Task: estimate the r²SCAN result for a neutral Te-on-Ga antisite defect in a sheet of gallium monotelluride (36-atom cell) (remark: doubtful).
Answer: WF 4.95 eV

Task: estimate the GGA-PBE result for the (100) facet of orthorhombic ordered Hf0.5Ti0.5O2 (Pmma) (5.9 Å film).
Answer: E_vac − E_CBM 4.23 eV

Task: estimate the GGA-PBEsol result for trigonal Cd2PbHg3S3Se3 (P31m).
Answer: electron band mass 0.06 m_e

Q: What does HSE06@PBE give for Zn2SSe (Cm)?
A: The calculated minimum vertical band gap is 2.765 eV.

Q: What does GGA-PBEsol give for the (100) facet of orthorhombic Ag2SnTe3 (Imm2) (9.1 Å film) (remark: doubtful)?
A: The WF is 5.02 eV.

Task: estimate the HSE06@PBE result for a neutral O vacancy defect (site 3 of 4) in orthorhombic SnGe2SiO8 (Imm2) (36-atom cell).
Answer: calculated widest band gap in the vicinity of the Fermi level 2.938 eV and calculated E_gap (HOMO-LUMO) 2.938 eV

Task: estimate the PET-OMAD-S (machine-learned potential) result for the (100) surface of KAuS (Cmcm) (12.5 Å film).
Answer: surface formation energy 0.17 J m-2

Q: What does GGA-PBE give for Bi substituting for Pb in PbCdTe2 (R-3m) (1 in 7)?
A: The unit-cell parameter a is 4.509 Å, the unit cell dimension c is 21.71 Å, the average distance from the impurity site to the 6 nearest atoms is 3.201 Å and the change in average atomic volume is 0.004 %.

Q: What does rev-vdW-DF2 give for a 2D sheet of trigonal Sc2Ge2S5 (P-3m1) (2 layers)?
A: The E_vac − E_CBM is 5.19 eV.

Q: What does SevenNet-0+D3(BJ) (machine-learned potential) give for the (11-20) facet of rhombohedral In2GaAlO6 (R-3) (7.9 Å film)?
A: The surface formation energy is 1.09 J m-2.

Q: What does HSE06@PBE give for the (100) facet of orthorhombic Cd3SeTe2 (Imm2) (4.5 Å film)?
A: The calculated VBM–CBM gap is 2.71 eV.

Q: What does RPBE give for LaCu2Ge2 (I4/mmm)?
A: The DOS within ~0.4 eV of EF is 0.280 states/eV per atom.

Task: estimate the GGA-PBE result for P replacing Te in orthorhombic magnesium telluride (Cmc2_1) (under +1.5% of biaxial strain in the (10-10) plane, 1 in 16) (remark: doubtful: the moment doesn't fit the electron count, so bands are partly filled on this k-mesh).
Answer: total spin moment per cell 0.746 Bohr magnetons and largest local magnetic moment (spin contribution) 0.152 Bohr magnetons

Q: What does HSE give for the (11-20) surface of Ga2AlP2Sb (P3m1) (6.1 Å film)?
A: The calculated VBM–CBM gap is 0.88 eV.

Q: What does GGA-PBE give for the (100) surface of Co2NiSi6 (Immm) (5.7 Å film)?
A: The nearest-neighbor distance averaged over all atoms is 2.307 Å, the extent of the slab's atomic coordinates along the surface normal is 3.832 Å and the shortest interatomic distance is 2.296 Å.

Q: What does MS2 give for a 2D sheet of rhombohedral ordered CrCl1.5Br1.5 (R3) (2 layers) (remark: doubtful)?
A: The ionization potential is 6.63 eV.